formula	space group	case	method	remark	result
Ta4MoWCo10	Fmmm	-	r²SCAN	-	density 13.20 g/cm³; mean distance to the nearest neighbour 2.542 Å; lattice constant a 7.245 Å; lattice constant b 7.294 Å; lattice constant c 15.17 Å; mean distance from W to its 12 nearest neighbours 2.662 Å
Ga7AlN8	P3m1	C_N center (site 6 of 8), 12.5% C doping	DD-RSH-CAM	-	calculated gap between filled and empty levels 0.000 eV
Ti2TaC2N	P-3m1	(10-10)-oriented surface, 10.6-Å-thick slab	r²SCAN	-	density of states within about 0.2 eV of the Fermi level 0.344 states/eV per atom
NaInGe2O6	C2/c	Vac_Ge^{0} center, calculated in a cell of 40 atoms	HSE	-	calculated widest gap near the Fermi level 3.014 eV; calculated gap between filled and empty levels 3.014 eV
CaAuZn3	I4mm	(100)-oriented surface, 6.1-Å-thick slab	r²SCAN	doubtful	density of states within about 0.2 eV of the Fermi level 0.429 states/eV per atom
PtAuCuIn	I-4m2	Fe substituting for Pt, 1 in 8	GGA-PBEsol	-	substitution energy 1.4 eV
InGaAl3As5	Cm	(010)-oriented surface, 6.1-Å-thick slab	PET-OMAD-S (machine-learned potential)	-	surface energy 0.7 J/m²
InAs	-	Ti_In center, substituted fraction x = 1/16	r²SCAN	doubtful: the run may have ended in a false, metastable or unconverged electronic or spin state	net spin moment of the cell 0.926 μB; largest spin moment on one atom 0.801 μB